First-principles data

crystal; symmetry; case; functional; remark; result
wurtzite GaN alloyed with Sc at 41.7% of the cation sites; -; stress-free, one quasi-random Ga28Sc20N48 cell; r²SCAN; -; "lattice constant a 3.337 angstrom; c-axis lattice constant 5.203 angstrom"
amorphous In-Ga-Zn oxide (In:Ga:Zn = 1:1:2); -; "Zn atom (bonded to 4 O; 2.96 Å from the defect) at interstitial H (charge -1; as a hydroxyl; nearest metals Ga at 2.4 Å, In at 2.7 Å, In at 2.8 Å, Zn at 3.0 Å and In at 3.0 Å)"; LAK on r²SCAN geometries; "such values missed their lab check; a learned potential made the glass; it may ionize in a larger cell; metals trap two of the electrons, and in HSE06 such forms are almost never as stable as charge +1; includes a lasting rearrangement of the glass"; C_Q(⁶⁷Zn) -28.6 MHz
rutile SnO2; P42/mnm; N on O's site, charge 0, spin 1/2, about C2v symmetry, nucleus: Sn with 6 O at 2.04 to 2.07 Å, 4.7 Å from the atom with the most spin; DD-PBE0 on HSE06 geometries; the isotropic part lacks core polarization; "Fermi contact term of the ¹¹⁹Sn hyperfine interaction 22.8 MHz; anisotropic ¹¹⁹Sn hyperfine coupling constant b (A∥ = a + 2b) 0.62 MHz"
amorphous In-Ga oxide (In:Ga = 2:1); -; "In atom (bonded to 5 O and 1 H; to 6 O without the defect; 2.13 Å from the defect) at an O vacancy holding two H (charge 0; as two H on metals; the missing O was bonded to 4 In; nearest metals In at 2.1 Å, In at 2.2 Å, In at 2.6 Å, In at 2.6 Å and In at 3.5 Å)"; HSE06 on r²SCAN geometries; "such values missed their lab check, which had only other elements; a learned potential made the glass"; ¹¹⁵In NMR quadrupolar coupling parameter C_Q -138 MHz